Simulation summary

formula  symmetry  system  functional  result
SrPbSe₂(11-20)  R-3m, rhombohedral  4.4 Å film  PBEsol  surface energy γ 0.41 J m-2
MnFeAl₂  -  (110) surface slab, about 8 Å thick  vdW-DF-C09  net magnetic moment μ 0.93 μ_B/atom
La2W2O9  P-1  Cd substituting for W (6-fold site), 1 in 4  HSE06  theoretical maximum gap around the Fermi energy 1.954 eV; theoretical gap between the highest occupied and lowest unoccupied levels 1.954 eV; total magnetization of the cell 4 μ_B; largest local magnetic moment (spin contribution) 0.890 μ_B
L12 TaCo₃  Pm-3m, cubic  -  PBEsol+DMFT  max. long-lived d moment (PM state) 0.212 μ_B; maximum instantaneous local moment of a d shell 1.439 μ_B